DFT results

Calculations on N_O point defect close to the interface of amorphous SiO2 on amorphous InGaZnO4 (3.0 angstroms inside the InGaZnO4 (amorphous) from interface 1) with TASK (remark: one site in one model; a metastable level in HSE06; the glass itself may hold the carrier; includes a wider rearrangement of the stack; an unsure charge correction; the same calculation in HSE06 missed its lab check) yield a transition level above valence band of amorphous InGaZnO4 (+5/+4) of 2.46 eV.